{"compound": "the aqueous oxidation of the Ge-H bond of GeH(GeH3)2-H (a cluster model of germanium) by H2O2 with F⁻", "system": "3 further explicit waters, etchant at 1 mol/L, its parts already together, one-step oxidation", "method": "r2SCAN-D4/SMD//B3LYP-D4", "remark": "this method missed its lab check; B3LYP-D4 and ωB97M-V disagree, so the saddle may be misplaced; ωB97M-V's barriers for Ge and SiGe are far above those from measured etch rates", "Gibbs free energy barrier at 25 °C (largest rise from the reactants or any preceding minimum) [kJ mol⁻¹]": 91.7, "log10 of the per-bond transition state theory rate in s⁻¹ at 25 °C with 1 M preformed etchant complex": -3.3}